Simulation summary

compound; space group; functional; result; observed
monoclinic Li2MnCrO4; C2/c, No. 15; r2SCAN+U; "crystal density 4.29 g cm⁻³; energy relative to competing phases 18 meV/atom"; -
tetragonal MnFeAs; P4/nmm, No. 129; r2SCAN+rVV10; "crystal density 7.12 g cm⁻³; energy relative to competing phases 3 meV/atom; cohesive energy (E_coh) 4.12 eV atom⁻¹; total DOS at the Fermi energy 0.04 per eV per atom"; -
triclinic HgGaCl4; P-1, No. 2; PBE+D3; crystal density 4.19 g cm⁻³; -
PrAcI6; P-6; DFT-r2SCAN; "crystal density 5.62 g cm⁻³; energy relative to competing phases 21 meV/atom"; -
K2MnPoO6; Fm-3m; PBE+U; "crystal density 5.36 g cm⁻³; total DOS at the Fermi energy 0.62 per eV per atom"; -
monoclinic K2U2O7; P21/m, No. 11; r2SCAN+rVV10; "crystal density 6.18 g cm⁻³; energy relative to competing phases -73 meV/atom; cohesive energy (E_coh) 6.16 eV atom⁻¹"; -
hexagonal CrIr; P63/mmc, No. 194; DFT-r2SCAN; "crystal density 14.73 g cm⁻³; energy relative to competing phases 73 meV/atom; cohesive energy (E_coh) 5.46 eV atom⁻¹; total DOS at the Fermi energy 0.74 per eV per atom"; -
trigonal Al2SiCN2; P3m1, No. 156; DFT-r2SCAN; "crystal density 3.25 g cm⁻³; cohesive energy (E_coh) 6.00 eV atom⁻¹"; -
rhombohedral AgSnSe2; R-3m, No. 166; r2SCAN+rVV10; "crystal density 7.04 g cm⁻³; energy relative to competing phases -14 meV/atom; cohesive energy (E_coh) 3.37 eV atom⁻¹; total DOS at the Fermi energy 0.23 per eV per atom"; AgSnSe2 (cubic, Fm-3m): density 6.97 g/cm³
rhombohedral LiAuF6; R-3, No. 148; DFT-r2SCAN; "crystal density 5.43 g cm⁻³; energy relative to competing phases -121 meV/atom; cohesive energy (E_coh) 2.92 eV atom⁻¹"; -
hexagonal Zr5Si3B; P63/mcm, No. 193; DFT-r2SCAN; "crystal density 5.80 g cm⁻³; energy relative to competing phases 79 meV/atom; cohesive energy (E_coh) 6.28 eV atom⁻¹; total DOS at the Fermi energy 0.61 per eV per atom"; -
tetragonal Th2Bi; P4/nmm, No. 129; r2SCAN+rVV10; "crystal density 11.65 g cm⁻³; cohesive energy (E_coh) 5.56 eV atom⁻¹; total DOS at the Fermi energy 0.98 per eV per atom"; -
monoclinic CuInO(AsO4); C2/c, No. 15; DFT-r2SCAN; "crystal density 5.45 g cm⁻³; cohesive energy (E_coh) 4.26 eV atom⁻¹"; -
triclinic CsCo(SO4)2; P-1, No. 2; r2SCAN+U; "crystal density 3.52 g cm⁻³; energy relative to competing phases 2 meV/atom"; -
orthorhombic Na4AgHgF8; Cmmm, No. 65; DFT-r2SCAN; "crystal density 4.61 g cm⁻³; energy relative to competing phases 64 meV/atom; cohesive energy (E_coh) 3.31 eV atom⁻¹"; -
tetragonal Na2Y2Sb2O; I4/mmm, No. 139; r2SCAN+rVV10; "crystal density 5.07 g cm⁻³; cohesive energy (E_coh) 4.34 eV atom⁻¹; total DOS at the Fermi energy 0.019 per eV per atom"; -